Computed values

compound; space group; system; theory; remark; result
Ba2SrAl2As4 (barium strontium aluminum arsenide); C2/m, No. 12; (010)-oriented surface, film 8.3 angstroms in thickness; GAM; doubtful: it includes the strain energy of another functional's geometry; surface energy 0.64 J/m²
LiTaRuSi; F-43m; -; PBEsol; -; "hole mass (harmonic mean over directions) 0.610 m_e; shear modulus (Hill average) 98.41 GPa; Young's modulus (Hill average) 253.8 GPa; elastic constant C11 280.0 GPa; elastic constant C12 161.3 GPa"
ZrSSe; Pmn21, No. 31; isolated sheet, 5 layers thick; r2SCAN+D3(BJ)-ATM; -; mean electron effective mass 0.72 electron masses
SrMo2Si2C; P4/mmm, No. 123; point defect H_i^{0}, vs. pure elements, 24 atoms/cell; rev-vdW-DF2; doubtful: it includes the strain energy of another functional's geometry; formation energy 0.31 eV
Hg3Zn4Te7 (mercury zinc telluride); Cm, No. 8; -; PBEsol; -; bulk modulus 46 GPa
Ti2Ge (titanium germanide); P31m, No. 157; point defect Zn_Ge (site 1 of 2), 1/9 substitution; r2SCAN+SOC; -; substitution energy 1.99 eV
Ag2GaBS4; C2; -; TM; -; calculated band gap 1.77 eV
Sr2ScSbO6; C2/m, No. 12; point defect Bi_Sb, 1/4 substitution; r²SCAN; doubtful; substitution energy 3.07 eV
Sb2OSSe; C2/m, No. 12; -; MACE-MPA-0+D3(BJ) (machine-learned potential); -; "shear modulus (Hill average) 15.80 GPa; Young's modulus (Hill average) 40.48 GPa; Poisson's ratio (Hill average) 0.281"
tetragonal Fe2B; -; point defect O_B, 12.5% O-doped; PBEsol+DMFT; -; "largest lasting moment of a d shell in the paramagnet 1.716 μB; largest instantaneous moment of a d shell 2.337 μB"
La6Rh2CoAu; R3; Ir substituting for Rh (next to 1 Au and 6 La), 1 in 8; vdW-DF-C09; -; density of states within about 0.4 eV of the Fermi level 0.858 states/eV per atom
USb2O6; C2/m, No. 12; isolated sheet, 2 layers thick; r2SCAN+D3(BJ); -; ionization potential 6.18 eV